Computed values

compound	symmetry	case	functional	remark	result	observed
ScAl₃B₂N₆	P3m1, trigonal	at 4 gigapascals	DFT-PBE	-	mean atomic volume 9.6 Å³ per atom	-
B1-MoN	Fm-3m	-	PBE+SOC	-	average DOS within approximately ±0.2 eV of the Fermi level 0.842 states/eV per atom	-
HfZrS₂Se₂	-	ultrathin sheet, both in-plane lattice constants changed by +1%	optB86b-vdW	-	calculated band gap 0.78 eV	-
BN	-	sheet	rSCAN	-	lowest Γ-point phonon frequency excluding acoustic modes (imaginary reported as negative) 833.3 cm^-1	-
Zn₄SnGeSi₂N₈	P1, triclinic	-	DFT-PBE	-	cell parameter a 5.232 Å; lattice parameter b 5.498 Å; unit-cell edge length c 6.476 Å; theoretical density 5.537 g cm⁻³; mean nearest-neighbor separation 1.857 Å; shortest center-to-vertex distance in the N coordination polyhedron 1.744 Å	-
Hg4Se3Te	P3m1	-	DFT-PBEsol	-	C44 11.42 GPa; Hill-averaged Poisson ratio 0.373; longitudinal wave speed c_L in a polycrystal 2.866 km/s; shear sound speed (polycrystalline) 1.291 km/s; θ_D^el 139.1 K	-
Cd7ZnS8	P3m1	-	HSE06@PBE	-	calculated smallest direct gap 2.159 eV	-
Y₂Sc₂AlInN₆	P2/m, monoclinic	(001) plane strained biaxially by -4.5%	DFT-PBEsol	-	mean atomic volume 11.3 Å³ per atom	-
NbReS2Te2	Pmn21	-1.2% biaxial strain in the (001) plane	DFT (LDA)	-	average DOS within approximately ±0.4 eV of the Fermi level 0.373 states/eV per atom; ΔE vs. the undeformed cell 3.320 meV/atom; half-trace of the in-plane stress tensor (compression negative) -2.288 GPa	-
Hf₂Ti₂VSi₃	Pm, monoclinic	-	DFT-PBE	-	net magnetic moment μ 0.08 μ_B/atom	-
orthorhombic tridymite (SiO₂)	C222₁, orthorhombic	under +1.12% shear between [001] and [010]	PBE0@PBE	-	calculated band gap 8.03 eV	unstrained SiO2 (α-quartz, P3121): band gap = 8.9 eV
rock-salt ScSb	Fm-3m	-	DFT-PBE	-	average DOS within approximately ±0.2 eV of the Fermi level 0.182 states/eV per atom; average band velocity magnitude at E_F 6.532 10⁵ m/s; G_H 36.19 GPa; isotropic Young's modulus in the Voigt–Reuss–Hill (VRH) scheme 91.96 GPa; C11 153.8 GPa; C12 23.35 GPa	-
zincblende NbN	-	-	DFT-PBE	doubtful: it includes the strain energy of another functional's geometry	formation energy from the elements -0.74 eV/atom	NbN (phase not stated): formation enthalpy = -236.4 kJ/mol (298.15 K)
NaNbS₂	P6₃/mmc, hexagonal	-	DFT-PBEsol	-	C33 145.0 GPa; C44 44.71 GPa	-
PdNi6Al	P4/mmm	+1.6% biaxial strain in the (001) plane	EAM (force field)	-	ΔE vs. the undeformed cell 2.364 meV/atom; half-trace of the in-plane stress tensor (compression negative) 1.857 GPa	-
Ba₂SnPbO₆	Fm-3m, cubic	(001) plane strained biaxially by +2%	DFT-r2SCAN	without LO-TO splitting	top zone-centre optical mode 690 cm^-1	-